First-principles data

With r²SCAN, we obtain for CsInO₂ in P6₃/mmc a theoretical density of 6.85 g cm⁻³, an energy above the lowest-energy combination of other phases of 43 meV/atom and an E_coh per atom of 3.83 eV per atom. With r²SCAN, we obtain for As₂Pd₂Sr in P4/mmm a net spin moment of 0.00 μB per atom. With r²SCAN+rVV10, we obtain for Cl₆HoSc in F222 (remark: 4f moments left out) a net spin moment of 0.00 μB per atom. With r²SCAN, we obtain for Ra2BaZrO5 in P4mm a theoretical density of 7.42 g cm⁻³, an energy above the lowest-energy combination of other phases of 14 meV/atom and an E_coh per atom of 5.90 eV per atom.